{"compound": "wulfenite (lead(II) molybdate)", "space_group": "#88", "method": "B3LYP", "remark": "the highest polar mode's", "TO phonon frequency at Γ [cm-1]": 767}
{"compound": "zero-dimensional perovskite tetracesium lead hexabromide", "method": "revPBE", "remark": "the highest polar mode's", "TO phonon frequency at Γ [cm-1]": 89.4}
{"compound": "rock-salt EuS", "space_group": "Fm-3m", "method": "r²SCANh", "TO phonon frequency at Γ [cm-1]": 179, "experimental value": "zone-centre TO phonon 186.5 cm⁻¹ (cubic, 2 K, IR measurement)"}
{"compound": "rock-salt silver(I) bromide", "space_group": "#225", "method": "r²SCAN+D3", "TO phonon frequency at Γ [cm-1]": 90.3, "experimental value": "zone-centre TO phonon 80 cm⁻¹ (infrared reflectivity oscillator fit)"}
{"compound": "Cs2HfF6", "space_group": "P-3m1", "method": "DFT-LDA", "remark": "the highest polar mode's", "TO phonon frequency at Γ [cm-1]": 481}
{"compound": "fluorite-type SrCl2", "space_group": "Fm-3m", "method": "r²SCANh", "TO phonon frequency at Γ [cm-1]": 140, "experimental value": "zone-centre TO phonon 148 cm⁻¹ (fluorite, 298 K)"}
{"compound": "B1 sodium iodide", "method": "DFT (PBEsol)", "TO phonon frequency at Γ [cm-1]": 118, "experimental value": "zone-centre TO phonon 117 cm⁻¹ (infrared reflectivity oscillator fit)"}
{"compound": "Na2Ti3O7", "space_group": "P21/m", "method": "HSE06+D3", "remark": "the highest polar mode's", "TO phonon frequency at Γ [cm-1]": 958}
{"compound": "α-tin", "space_group": "#227", "method": "HSE06+D3", "TO phonon frequency at Γ [cm-1]": 204, "ν_LO(Γ) [cm-1]": 204, "experimental value": "zone-centre TO phonon 196 cm⁻¹ (α (diamond structure), 298 K, degenerate with LO), zone-centre LO phonon 197 cm⁻¹ (α, 300 K)"}
{"compound": "zinc chromite", "space_group": "#227", "method": "DFT (PBEsol)", "remark": "the highest polar mode's", "TO phonon frequency at Γ [cm-1]": 603}
{"compound": "galena (PbS)", "space_group": "Fm-3m", "method": "optB86b-vdW", "TO phonon frequency at Γ [cm-1]": 69.9, "experimental value": "zone-centre TO phonon 67 cm⁻¹ (NaCl type, 77 K)"}
{"compound": "ilmenite NiTiO3", "space_group": "R-3", "method": "PBE0", "remark": "the highest polar mode's", "TO phonon frequency at Γ [cm-1]": 706}
{"compound": "zinc-blende GaN", "space_group": "F-43m", "method": "HSEsol", "TO phonon frequency at Γ [cm-1]": 564, "experimental value": "zone-centre TO phonon 554 cm⁻¹ (zincblende, Raman)"}
{"compound": "diamond cubic silicon", "method": "vdW-DF2", "TO phonon frequency at Γ [cm-1]": 490, "ν_LO(Γ) [cm-1]": 490, "experimental value": "zone-centre TO phonon 518 cm⁻¹ (300 K), zone-centre LO phonon 63.8 meV"}
{"compound": "α-cesium chloride", "method": "r²SCANh", "TO phonon frequency at Γ [cm-1]": 95.2, "experimental value": "zone-centre TO phonon 95.6 cm⁻¹"}
{"compound": "bismuth telluride iodide", "space_group": "#156", "method": "r²SCAN+D4", "remark": "the highest polar mode's", "TO phonon frequency at Γ [cm-1]": 152}